Calculated properties

rSCAN run on MgSeO4 in Cmcm (remark: doubtful: it includes the strain energy of another functional's geometry) finished: enthalpy of formation = -1.6 eV/atom; vs experimental value: MgSeO4 (phase not stated): formation enthalpy = -968.51 kJ/mol (298 K)
PW91 run on ordered Zr0.75Ti0.25Li in I4mm, #107 finished: enthalpy of formation = 0.1 eV/atom
DFT (PBEsol) run on ordered Sc0.5Ga0.5N in P3m1, #156 finished: enthalpy of formation = -1.1 eV/atom
PET-OMat-S (machine-learned potential) run on FeCoNi in C2/m, #12 finished: enthalpy of formation = 0.0 eV/atom
DFT (PBEsol) run on MnFe2Co in P3m1, #156 finished: enthalpy of formation = 0.0 eV/atom
BLYP run on NaAg3Sb4Se7S in R3m, #160 (remark: doubtful: it includes the strain energy of another functional's geometry) finished: enthalpy of formation = -0.2 eV/atom
optB86b-vdW run on Bi4S3Te3 in Cm (remark: doubtful: it includes the strain energy of another functional's geometry) finished: enthalpy of formation = -0.3 eV/atom
r2SCAN meta-GGA run on CaCO3 in Pnma finished: enthalpy of formation = -2.4 eV/atom; vs experimental value: formation enthalpy = -1207 kJ/mol (orthorhombic)
PET-MAD-S 1.6 (machine-learned potential) run on TaNbCN in Cm, #8 finished: enthalpy of formation = -0.9 eV/atom
MACE-MPA-0 (machine-learned potential) run on MgScPtSi in P6_3mc, #186 finished: enthalpy of formation = -0.8 eV/atom
PET-OMAD-S+D3(BJ) (machine-learned potential) run on GaAl2P3 in Imm2, #44 finished: enthalpy of formation = -0.5 eV/atom
DFT (PBE) run on IrPdGe in P4/nmm, #129 finished: enthalpy of formation = -0.2 eV/atom